compound & symmetry & system & method & remark & surface energy per unit area [J/m2] \\
\hline
monoclinic NaLiAl₂O₄ (010) surface & C2/m, No. 12 & slab thickness = 4.3 Å & PBEsol & - & 1.97 \\
tetragonal Th₂Cu (101) surface & I4/mcm, No. 140 & slab thickness = 6.7 Å & r²SCAN+D3(BJ) & doubtful: it includes the strain energy of another functional's geometry & 1.52 \\
trigonal barium disilicide (11-20) surface & - & slab thickness = 6.1 Å & LDA & doubtful: it includes the strain energy of another functional's geometry & 0.82 \\
tetragonal LaRhGe₃ (100) surface & I4mm, No. 107 & slab thickness = 4.4 Å & PBEsol & - & 1.17 \\
FeB-type hafnium monosilicide (100) surface & - & slab thickness = 3.4 Å & PBEsol & - & 2.63 \\
trigonal In₃PSb₂ (11-20) surface & P3m1, No. 156 & slab thickness = 6.7 Å & PBE & doubtful: it includes the strain energy of another functional's geometry & 0.41 \\
trigonal TaVC (11-20) surface & P3m1, No. 156 & slab thickness = 6.0 Å & PBE & doubtful: it includes the strain energy of another functional's geometry & 3.45 \\
rhombohedral ScInO₃ (11-20) surface & R3c, No. 161 & slab thickness = 8.1 Å & r2SCAN & - & 1.55 \\
orthorhombic FeNiB₂ (010) surface & Amm2, No. 38 & slab thickness = 8.4 Å & CHGNet 0.3.0 (machine-learned potential) & - & 1.54 \\
Fe2P-type Pt₂Ge (10-10) surface & - & slab thickness = 17.7 Å & PBE & - & 1.26 \\
2H-copper gallium oxide (11-20) surface & - & slab thickness = 7.4 Å & MACE-MPA-0 (machine-learned potential) & - & 0.91 \\
Sc2GaN3 & P-3m1 & (10-10) surface, 5.4 Å film & rev-vdW-DF2 & doubtful: it includes the strain energy of another functional's geometry & 2.33 \\
orthorhombic FeAlF₅ (100) surface & Immm, No. 71 & slab thickness = 3.6 Å & PBE & - & 0.40 \\
tetragonal zirconium germanate (100) surface & I-4m2, No. 119 & slab thickness = 5.7 Å & PBEsol & - & 0.84 \\
C14 Laves phase YRe₂ (10-10) surface & - & slab thickness = 14.1 Å & PET-MAD-S 1.6 (machine-learned potential) & - & 2.25 \\
hcp hafnium (11-20) surface & P6₃/mmc, No. 194 & slab thickness = 8.0 Å & r2SCAN & doubtful: it includes the strain energy of another functional's geometry & 2.01 \\